DFT results

According to r²SCAN+rVV10, the (310) face of La₃GaO (Pm-3m) has a surface energy of 1.1 J/m2.
According to DFT (r2SCAN), the (311) face of Fe₂HfAl (Fm-3m) has a surface energy of 2.2 J/m2.
At the DFT (r2SCAN) level, the (213) face of chalcopyrite ZnGeSb₂ (I-42d) (remark: may be polar) shows a surface energy of 0.7 J/m2.
According to DFT (r2SCAN), the (10-13) face of Mn₂Ru₃Al₄ (P-3m1) has a surface energy of 1.9 J/m2.
At the DFT (r2SCAN) level, the (01-12) face of Zr₂CoCuSn₂ (P3m1) shows a surface energy of 1.6 J/m2.
At the DFT (r2SCAN) level, the (011) face of V₄GaN₂ (Cmcm) shows a surface energy of 2.0 J/m2.
At the DFT (r2SCAN) level, the (40-1) surface of Ti3Pd7 (C2/m) shows a surface energy of 2.0 J/m2.
At the DFT (r2SCAN) level, the (310) surface of La5RuTe4 (I4/m) shows a surface energy of 0.5 J/m2.
According to DFT (r2SCAN), the (11-1) face of Be₂Ge₂As₃P (C2) has a surface energy of 1.0 J/m2.
At the DFT (r2SCAN) level, the (31-1) face of matsubaraite (Sr₄Ti₅Si₄O₂₂) (C2/m) shows a surface energy of 1.2 J/m2.
At the DFT (r2SCAN) level, the (001) surface of CaBiTaO5 (P1) shows a surface energy of 0.8 J/m2.
At the DFT (r2SCAN) level, the (010) face of Cd₂SnGeN₄ (Pmn2₁) shows a surface energy of 1.1 J/m2.
At the DFT (r2SCAN) level, the (10-14) face of Ge₂TeSe (R-3m) shows a surface energy of 0.1 J/m2.
According to DFT (r2SCAN), the (111) surface of Ta2P4O15 (P21) has a surface energy of 0.9 J/m2.
According to DFT (r2SCAN), the (30-31) face of Ti₆ZnSn (P-6m2) has a surface energy of 1.8 J/m2.
At the DFT (r2SCAN) level, the (110) face of Mn₅Al (P2/m) shows a surface energy of 1.8 J/m2.